Relaxed structures from a DFT study of a free-standing (111) film of 5 cation layers cut from monoclinic (P21/c) HfO2; with 2 × (O replaced by NH) on each face per 49 Å² cell

They can include metastable forms, forms that only their symmetry keeps from distorting, and reference structures, such as a clean host or a free molecule. Many lattices were held, and may come from another functional. Learned potentials proposed many of the starting structures, and made any amorphous part.

A film (4 H, 20 Hf, 4 N and 36 O atoms), relaxed in r2SCAN+rVV10:
64
Lattice="7.2621 0 0 -3.1046 6.6914 0 0 0 29.7" pbc="T T F"
H -0.372 6.218 7.007
H -1.906 5.763 7.287
N -1.038 6.014 7.75
O 1.8 5.307 8.363
O -0.251 0.987 8.515
O 3.49 2.087 8.608
Hf 5.167 0.584 9.21
Hf 1.695 1.095 9.168
Hf 3.202 4.066 9.425
Hf -0.059 4.778 9.36
O 5.231 4.201 9.732
O 1.291 3.151 9.76
N 0.091 6.597 10.158
O 2.994 5.863 10.483
O 5.527 1.649 10.897
O 1.06 0.972 11.164
O 3.287 3.312 11.33
O -0.126 4.34 11.537
Hf 5.275 3.402 11.883
Hf 1.373 2.904 12.009
Hf 6.507 0.226 12.164
Hf -0.462 6.449 12.199
O -2.358 5.459 12.564
O 1.499 6.557 12.793
O -0.46 2.214 12.999
O 2.356 1.493 13.253
O 1.874 3.964 13.676
O 4.661 3.231 13.921
O -0.4 5.533 14.181
O 3.478 6.642 14.358
Hf 1.56 5.683 14.728
Hf -2.296 5.18 14.803
Hf 6.2 2.04 15.029
Hf 2.818 2.539 14.951
O 4.301 1.071 15.393
O 0.912 2.154 15.559
O 3.096 4.492 15.828
O -1.375 3.74 16.091
O -1.837 6.219 16.498
O 0.955 5.513 16.774
O 6.276 1.152 16.963
O 2.87 2.26 17.162
Hf 0.978 1.27 17.492
Hf 4.374 0.811 17.596
Hf -0.864 4.811 17.79
Hf 2.491 4.321 17.877
O 0.632 3.321 18.184
O 4.46 4.406 18.395
O 2.513 0.123 18.591
O 2.236 6.087 18.856
O 4.778 1.863 19.275
O 0.398 1.123 19.546
O 2.516 3.544 19.992
N -0.764 4.579 20.015
Hf 4.626 3.675 20.326
Hf 0.563 2.999 20.352
Hf 5.683 0.42 20.577
Hf -1.125 6.573 20.571
O 4.217 5.707 21.099
O 3.873 0.034 21.286
O 5.999 2.339 21.379
N 1.502 1.702 21.952
H 2.369 1.958 22.417
H 0.833 1.509 22.693
